First-principles data

H2S adsorbed on hydroxylated monoclinic HfO2(-111), with 2.3 terminal OH and 2.3 bridging OH per nm² (coverage 0.76 per nm², intact) was studied in r²SCAN+rVV10, where its surface deformation energy equals 0.19 eV, its E<sub>def</sub>(adsorbate) equals 0.05 eV, its adsorbate-surface interaction energy relative to the deformed fragments equals -1.19 eV, its nonlocal correlation contribution to the adsorption energy (dispersion) equals -0.20 eV, its adsorption ΔZPE equals 0.08 eV and its maximum harmonic frequency of the adsorbate equals 2644 1/cm.

A surface Si atom (bonded to O and 2 Si, and to F of the adsorbate; 1.5 Å below the adsorbate-free surface's top heavy atom) beside reacted F2 (split into 2 × F (on Si)) on Si(100)-(2×1):H,OH with one of each on every dimer and all OH along the same edge of the row (surface concentration Γ = 0.85 nm⁻²) was studied in r²SCAN ΔSCF on r²SCAN+rVV10 geometries (remark: other products may be lower), where its Si 2p3/2 XPS peak position on a binding-energy scale zeroed at the adsorbate-free surface's vacuum level and calibrated with one measured line equals 105.54 eV, its ΔBE(Si 2p3/2) vs. the substrate peak equals 1.97 eV, its Si 2p3/2 XPS shift due to initial-state effects, measured from the substrate's own peak equals 1.10 eV and its final-state term of ΔE<sub>B</sub>(Si 2p3/2) relative to the substrate peak equals 0.87 eV.

Within HSE06, an O vacancy near the interface of amorphous Al2O3 on bixbyite In2O3(001) (2.4 Å into the bixbyite In2O3 from interface 1, at a site bonded to 4 In) (remark: one site in one model; one charge is only metastable; this method missed its lab check) is found to have a thermodynamic charge transition level ε(+2/+1) above the valence-band maximum of bixbyite In<sub>2</sub>O<sub>3</sub> of 2.86 eV, a transition level below conduction band of bixbyite In2O3 (+2/+1) of -0.26 eV, an ε(+2/+1) − E<sub>VBM</sub>, a-Al<sub>2</sub>O<sub>3</sub> of 3.01 eV, an E<sub>C</sub> − E<sub>t</sub> (+2/+1, a-Al<sub>2</sub>O<sub>3</sub>) of 2.43 eV, a thermodynamic charge transition level ε(+2/0) above the valence-band maximum of bixbyite In<sub>2</sub>O<sub>3</sub> of 2.77 eV and a transition level below conduction band of bixbyite In2O3 (+2/0) of -0.17 eV.

Within r2SCAN, an O atom (bonded to 4 In; 2.84 Å from the defect) at an O vacancy (charge 0; the missing O was bonded to 3 In; nearest metals In at 1.5 Å, In at 2.1 Å, In at 2.5 Å, Zn at 2.8 Å and Zn at 3.3 Å) in amorphous 4:2:3 indium-gallium-zinc oxide (remark: not checked against measurements; a learned potential made the glass; with the core hole its sign may differ) is found to have an initial-state O 1s core-level shift (CLS) from the mean O binding energy in the defect-free film of 0.43 eV and an initial-state oxygen 1s core-electron binding energy minus that of the same atom without the defect of 0.07 eV.

Within HSE06-D3(BJ)//r²SCAN+rVV10, the ligand transfer F* + HCl → Cl* + HF, which hands Cl to the added Hf atom (originally bonded to 6 F) on HfF<sub>4</sub> (100) with one HfF<sub>4</sub> unit added (lateral cell area of 1.52 nm²) (remark: r2SCAN+rVV10 missed its lab check on barriers) is found to have an activation barrier relative to the adsorbed state of 0.46 eV, an E<sub>TS</sub> − E<sub>separated</sub> reactants of -0.11 eV, a barrier for the reverse step, starting from the adsorbed products of 0.17 eV and an overall barrier including desorption (largest rise from any state to a later one) of 0.75 eV.

A Ga atom (neighbours O at 1.81, 1.86, 1.88 and 1.96 Å; nearest metal Ga at 3.17 Å; 2.65 Å from the defect) at interstitial H (charge +1; as a hydroxyl; nearest metals Ga at 2.3 Å, Ga at 2.6 Å, Ga at 2.7 Å, Ga at 2.8 Å and Ga at 2.9 Å) in amorphous Ga<sub>2</sub>O<sub>3</sub> (a-Ga<sub>2</sub>O<sub>3</sub>) was studied in LAK ΔSCF on r²SCAN geometries (remark: not checked against measurements; a learned potential made the glass; includes a lasting rearrangement of the glass; without the cell's charged background, about 0.2 eV higher per unit of positive charge), where its Ga 2p core-level shift (CLS) from the mean Ga binding energy in the pristine film equals 0.70 eV.

Within LAK on r²SCAN geometries, an O atom (bonded to 4 Zn at 1.93 to 2.01 Å) in amorphous 1:1:4 indium-gallium-zinc oxide (non-defective cell, melt-quench realization 1) (remark: such values missed their lab check; a learned potential made the glass; the sign means little, as η is near 1) is found to have a nuclear quadrupole coupling constant C_Q of ¹⁷O of -2.50 MHz.

the gas-phase ion-pair formation e⁻ + CF3COMe → CF3CO⁻ + CH3⁺ + e⁻ (parent molecule: 1,1,1-trifluoroacetone) was studied in r²SCAN-D4//ωB97X-D3(BJ) (remark: not checked against measurements), where its thermochemical reaction threshold ΔE(0 K) equals 12.34 eV.

Within ωB97M(2)//PBE0-D3(BJ), the gas-phase reaction CoI2 → Co + I2 (remark: not checked against measurements; spin-orbit coupling is treated only roughly) is found to have an enthalpy of reaction at 298 K of 395.7 kJ/mol.

Within scalar-relativistic PBE0, an isolated pair of neutral Pd and W atoms (lowest electronic state found, relative to the separate atoms) (remark: not checked against measurements; lacks spin-orbit coupling, which matters here) is found to have an interaction potential at an internuclear distance of 1.1 Å of 144.4 eV, an interaction potential at an internuclear distance of 1.2 Å of 88.64 eV, an interaction potential at an internuclear distance of 1.3 Å of 54.33 eV, an interaction potential at an internuclear distance of 1.4 Å of 32.88 eV, an interaction potential at an internuclear distance of 1.5 Å of 19.61 eV and an interaction potential at an internuclear distance of 1.6 Å of 11.44 eV.

An In atom (bonded to 5 O at 2.14 to 2.18 Å) in a-InGaO (In:Ga = 3:1) (non-defective cell, melt-quench realization 1) was studied in r2SCAN (remark: such values missed their lab check, which had only other elements; a learned potential made the glass), where its ¹¹⁵In NQCC (C_Q) equals 227 MHz and its electric-field-gradient (EFG) asymmetry η equals 0.50.

A Zn<sub>i</sub> center in diamond (carbon) (neutral charge state, defect density 1×10²⁰ cm⁻³) was studied in HSE06 (partly with r²SCAN force constants) + T-matrix and Boltzmann transport (remark: the same calculation in r2SCAN missed its lab check; from a small supercell, whose images affect the defect strongly), where its average rate of phonon scattering by defects at 4 THz from bond-stiffness changes alone equals 0.68 ns⁻¹, its average rate of phonon scattering by defects at 6 THz from bond-stiffness changes alone equals 3.9 ns⁻¹, its average rate of phonon scattering by defects at 8 THz from bond-stiffness changes alone equals 16 ns⁻¹, its average rate of phonon scattering by defects at 12 THz from bond-stiffness changes alone equals 250 ns⁻¹, its average rate of phonon scattering by defects at 16 THz from bond-stiffness changes alone equals 210 ns⁻¹ and its average rate of phonon scattering by defects at 24 THz from bond-stiffness changes alone equals 150 ns⁻¹.

Within PBEsol, interstitial H in a stack of orthorhombic Hf0.5Zr0.5O2 between W(001) electrodes with 6.0 more O per nm² (3.1 angstrom beneath interface no. 2 within the electrode, 7.5×10¹³ per square centimetre) (remark: one site in one model; only its sign was checked against measurements) is found to have a shift in electron barrier height (positive if the EWF increases) of 0.00 eV.

the gas-phase reaction ZnBr2 + HF → ZnFBr + HBr was studied in transition-state theory on r²SCAN-D4//PBE0-D3(BJ) (remark: not checked against measurements; the saddle lies below the separated products; the barrier from the reactants' complex may be much higher), where its log10 of the effective first-order rate constant in s⁻¹ for 100 Pa of coreactant at 200 °C equals -0.4, its log10 of the effective first-order rate constant in s⁻¹ for 100 Pa of coreactant at 300 °C equals 0.9 and its log10 of the effective first-order rate constant in s⁻¹ for 100 Pa of coreactant at 400 °C equals 1.4.

Within HSE06//r²SCAN+rVV10, the removal of one surface atom as GaF3(g) on InGaZnO<sub>4</sub> (amorphous, OH-terminated, rearranged) with F substituted for OH at an areal density of 5.2 nm⁻² (lateral cell area of 1.16 nm²) (remark: not checked against measurements; an upper bound; one patch of a glass that a learned potential made) is found to have a removal energy at the easiest site found, with any ligands taken from the surface of 5.04 eV.

Within optB88-vdW//r²SCAN+rVV10, the reaction [C5H7O2]* + Hf(NMe2)4 → NMe2* + [C5H7O2]Hf(NMe2)3* (Hf(NMe2)4 = tetrakis(dimethylamido)hafnium) at a full inhibitor layer of acetylacetone (enol) (bound by Hacac + OH* → C5H7O2* + H2O; 3.1 per nm²), less one molecule per cell, on a-Ta<sub>2</sub>O<sub>5</sub> (4.7 OH/nm²) (lateral cell area: 1.27 nm²) (remark: not checked against measurements; from a constrained structure, not a true saddle; one patch of a glass that a learned potential made; the slab has a lower form) is found to have an energy of the transition state with respect to the separated reactants of -1.15 eV.

Within r²SCAN+rVV10, a free-standing (011) film of 8 cation layers cut from polar orthorhombic (Pca21) Hf0.5Zr0.5O2 (polar axis c, Hf and Zr in alternate planes, with 3 HCl taken up on each face per 37 Å² cell) (remark: not checked against measurements; it may have no barrier to the lower form; some molecules are loosely bound and turn easily; sensitive to the arrangement of H; only metastable; the k-mesh can miss a band edge) is found to have an IP of the P+ surface of 5.43 eV, an ionization energy of the negative polar surface of 7.62 eV, an E<sub>vac</sub> − E<sub>CBM</sub> at the positive polar face of 3.89 eV, a depth of the conduction band minimum below the vacuum level of the negative polar face of 6.09 eV and a calculated VBM–CBM gap (counting any surface states) of 1.5 eV.

Within HSE06 (partly with r²SCAN force constants) + T-matrix and Boltzmann transport, a Li<sub>C</sub> center in 4H-silicon carbide (4H, C k site, -1 charge state, off-center Li, resembling a vacancy–interstitial pair, free-carrier scattering neglected, defect concentration 1×10²⁰ cm⁻³, 300 K, RTA) (remark: the same calculation in r2SCAN missed its lab check on dopants that give free carriers; the defect's scattering is probably a little low; from a small supercell, whose images affect the defect strongly) is found to have a frequency at which the cumulative κ<sub>L</sub> reaches 50% of its total of 2.6 THz and a phonon mean free path (MFP) at which cumulative κ reaches 50% of the total of 1700 nm.

the gas-phase reaction BH2OC(CH3)(CHC(CH3)(O)) → BHOC(CH3)(CHC(CH3)(O)) + H was studied in PBE0-D3(BJ) (remark: not checked against measurements), where its enthalpy of reaction at 298 K equals 231.0 kJ/mol and its reaction entropy at 298 K and 1 bar equals 107 J/(mol K).

An O atom (bonded to 3 In and 1 Zn; 3.06 Å from the defect) at interstitial H (charge -1; as a hydroxyl; nearest metals Zn at 2.4 Å, Zn at 2.5 Å, In at 2.7 Å, In at 2.7 Å and In at 3.5 Å) in a-InZnO (In:Zn = 5:1) was studied in LAK on r²SCAN geometries (remark: such values missed their lab check; a learned potential made the glass; it may ionize in a larger cell; metals trap two of the electrons, and in HSE06 such forms are almost never as stable as charge +1; includes a lasting rearrangement of the glass; the sign means little, as η is near 1), where its nuclear quadrupole coupling constant C_Q of ¹⁷O equals -2.85 MHz.

Within r²SCAN+rVV10, wurtzite ZnO containing 4.17 at.% magnesium relative to total cations (σ = 0, Zn<sub>46</sub>Mg<sub>2</sub>O<sub>48</sub> SQS (one configuration), lowest path found for P reversal of 48 f.u., no constraint on the path) (remark: not checked against measurements) is found to have a ferroelectric switching energy barrier of 64.0 meV per formula unit.

Within rev-vdW-DF2, the dissociation of adsorbed SiClF<sub>3</sub> into adsorbed SiClF<sub>2</sub> and adsorbed F on the Ru/Si-terminated (110) surface of CsCl-type RuSi (remark: not checked against measurements) is found to have a ΔE<sub>rxn</sub> (species adsorbed separately) of -0.58 eV.

Off-center N_Mo in Mo<sub>3</sub>Al in Pm-3n was studied in LAK + defect scattering theory (remark: not checked against measurements; another form has nearly the same energy), where its residual resistivity per atomic percent in the dilute limit equals 40.9 μΩ cm per at.%.

Al-doped Ge (Fd-3m, 3.4×10²⁰ cm⁻³, 0.781 at.% substitutional Al) (periodic neutral impurities, r2SCAN lattice of the undoped host) was studied in r2SCAN, where its direction-averaged linear strain of the lattice at zero stress equals 0.023 % and its linear lattice dilation per unit dopant density equals 0.68 Å³.